Computed values

Formula; System; Method; Remark; Result
bare cubic TaN(100), distorted; "surface Ta atom (bonded to 5 N, and to Cl of the adsorbate; 0.6 Å below the adsorbate-free surface's top heavy atom; one of 3 alike) beside intact adsorbed SiCl4, coverage 0.65 per nm²"; r²SCAN on r²SCAN+rVV10 geometries; "the thin slab distorts; the surface is metastable, as it has a lower form; partly dissociated, with a bond stretched by over 18%; at best metastable, as a reacted form is lower"; "initial-state Bader charge of Ta (no core hole) 1.88 e; Bader charge on core-ionised Ta, counting the hole's positive charge 1.39 e; full span of initial-state Ta 4f7/2 XPS shifts within the set of like atoms (highest − lowest) 0.23 eV"
clean Ta(110); "surface Ta atom (bonded to 10 Ta, and to 2 C and W of the adsorbate; level with the adsorbate-free surface's top heavy atom) beside reacted W(CO)6 (split into C5O5W (on Ta) and CO (on Ta)), coverage 0.81 per nm²"; r²SCAN on r²SCAN+rVV10 geometries; other products may be lower; "initial-state Bader charge of Ta (no core hole) 0.70 e; Bader charge on core-ionised Ta, counting the hole's positive charge -0.07 e"